First-principles data

Task: estimate the HSE06 hybrid DFT result for the (10-10) facet of Zn2CuY3Mg3 (space group P-62m, No. 189) (slab thickness = 6.4 Å).
Answer: calculated band gap 0.00 eV

Task: estimate the HSE06 hybrid DFT result for PdAu8 (space group I4/mmm).
Answer: DOS within ~0.2 eV of EF 0.235 states/eV per atom

Q: What does rev-vdW-DF2 give for a neutral sulfur antisite on the tin site (site 1 of 2) in PtSn2TiS8 (space group P2/m, No. 10) (24-atom host supercell)?
A: The DOS within ~0.4 eV of EF is 0.209 states/eV per atom.

Task: estimate the HISS result for a (110) slab of Pt2TaMg (~12 Å thick, outermost Mg replaced by In).
Answer: calculated band gap 0.00 eV

Q: What does r2SCAN meta-GGA give for Sn2SrTe3 (space group Pmc21, No. 26) (remark: doubtful)?
A: The orientationally averaged effective hole mass (harmonic average) is 0.328 m_e.

Q: What does r2SCAN meta-GGA give for CuScSeS (space group Cm, No. 8)?
A: The volume is 19.4 Å^3/atom.

Task: estimate the GGA-PBEsol result for Pd2MnHf3 (space group P4mm, No. 99).
Answer: magnetic moment 0.51 μB per atom

Q: What does HSE06 hybrid DFT give for Al6WTa (space group Cmmm, No. 65) (remark: doubtful: it includes the strain energy of another functional's geometry)?
A: The enthalpy of mixing ΔH_mix from the I4/mmm end members TaAl3 and WAl3 is -7.397 meV per atom.

Task: estimate the r2SCAN meta-GGA result for a neutral oxygen interstitial in AuMgSe2O6 (space group P-1, No. 2) (30-atom cell, chemical potentials of the pure elements).
Answer: ΔEf -0.50 eV

Task: estimate the GGA-PBEsol result for the (110) facet of Mn2VNb (space group P4/mmm, No. 123) (slab thickness = 6.2 Å) (remark: doubtful).
Answer: calculated band gap 0.00 eV

Task: estimate the HSE06 hybrid DFT result for substitutional boron on the silicon site in wadsleyite (Mg2SiO4) (substitution level 1/4).
Answer: lattice parameter a 5.635 Å, unit-cell parameter b 11.47 Å, lattice parameter c 8.196 Å, average distance from the impurity site to the 4 nearest atoms 1.507 Å and volume change per atom -1.548 %

Q: What does r2SCAN meta-GGA give for ordered In0.125Al0.875As (space group R3m, No. 160)?
A: The lattice parameter a is 4.050 Å and the lattice parameter c is 79.48 Å.

Q: What does vdW-DF2 give for As substituting for Si in Cu2ZnSiSe4 (space group Pmn21) (1 in 4) (remark: doubtful)?
A: The total magnetization of the cell is 0.299 Bohr magnetons and the largest atomic spin magnetic moment is 0.042 Bohr magnetons.

Q: What does GGA-PBEsol give for substitutional silver on the titanium site in MoSi2-type PdTi2 (space group I4/mmm, No. 139) (substitution level 1/18)?
A: The substitutional energy is 1.18 eV.

Q: What does HSE06 hybrid DFT give for the (0001) facet of Co (space group P6/mmm, No. 191) (slab thickness = 6.4 Å) (remark: doubtful: the run may have ended in a false, metastable or unconverged electronic or spin state)?
A: The DOS within ~0.2 eV of EF is 0.337 states/eV per atom, the near-EF spin polarization is -3.85 % and the largest atomic spin magnetic moment is 2.222 Bohr magnetons.

Task: estimate the GGA-PBEsol result for N substituting for C (site 3 of 3) in Ti5RuAlC3 (space group R3m) (1 in 12).
Answer: DOS within ~0.4 eV of EF 0.461 states/eV per atom

Task: estimate the MACE-MPA-0 (machine-learned potential) result for BaMnCoP2 (space group I-4m2).
Answer: volume 18.3 Å^3/atom

Q: What does HSE06 hybrid DFT give for neutral interstitial hydrogen in Sn3Sc5 (space group P63/mcm, No. 193) (32-atom host supercell)?
A: The DOS within ~0.4 eV of EF is 0.470 states/eV per atom.

Task: estimate the DFT-LDA result for the (100) facet of AgNiLaSi2 (space group P4/nmm, No. 129) (slab thickness = 4.2 Å) (remark: doubtful: it includes the strain energy of another functional's geometry).
Answer: surface energy σ 1.52 J m⁻²

Q: What does DFT-LDA give for the (001) facet of oP10-CrB4 (slab thickness = 7.1 Å)?
A: The E_vac − EF is 4.90 eV.

Task: estimate the HSEsol result for the (100) facet of BaHAt (space group P4/nmm, No. 129) (slab thickness = 11.8 Å).
Answer: calculated band gap 3.60 eV

Q: What does HSE06+D3(BJ) give for a free-standing 2D crystal of Sn3TaS8 (space group C2/m, No. 12) (2L)?
A: The calculated band gap is 0.00 eV.

Task: estimate the PET-OMAD-S (machine-learned potential) result for AuWTa (space group P4/nmm, No. 129).
Answer: volume 16.6 Å^3/atom

Q: What does WC give for a (0001) slab of Ru2Mo (~13 Å thick)?
A: The E_vac − EF is 4.57 eV.